Simulation summary

Within rVV10, trigonal TiSnPtSe₆ in P3m1, trigonal ((0001) plane strained biaxially by +1.2%) is found to have a theoretical band gap of 0.00 eV.